1. TiCuZn6 in Amm2: DFT-r2SCAN calculated band gap 0.00 eV
2. Ta5Al3 in C2/m, #12: DFT-r2SCAN calculated band gap 0.00 eV